Calculated properties

α-cristobalite SiO₂(101) with a single-silanol density of 4.9 nm⁻², band of the bend of OH bonded to Si (the highest in wavenumber of 6 such; one mode per cell) at the reacting site before the step Si-O-H* + HfCl4 → Si-O-HfCl3* + HCl (earlier: SiCl4 binds at O-H and loses Cl as HCl, then H2O replaces the grafted group's Cl with OH, releasing HCl (three times)), supercell cross-section 1.6 nm²; rev-vdW-DF2 (remark: not checked against measurements); infrared band strength per cell for out-of-plane polarisation: 8.6 km/mol
clean Si(001)-2×1, band of the Si-H stretch of SiH3 bonded to C (the higher in wavenumber of 2 such; one mode per cell) at the reacting site after the step SiH4(g) → SiH3* + H* (at the two atoms of one dimer (bare Si and bare C)), 2.4 nm² cell; PBEsol (remark: not checked against measurements; another conformer than in r2SCAN+rVV10; the product may have lower forms; rough, from few k-points); integrated IR absorption intensity per cell, summed over both in-plane polarisations: 25 km/mol
β-Si₃N₄(0001) with 6.0 OH/nm² and 6.0 NH/nm², band of the O-H stretch of hydrogen-bonded OH bonded to Si (3 modes per cell) at the reacting site before the step O-H* + HfCl4 → O-HfCl3* + HCl, supercell cross-section 1.5 nm²; PBEsol (remark: not checked against measurements); infrared band strength per cell for out-of-plane polarisation: 57 km/mol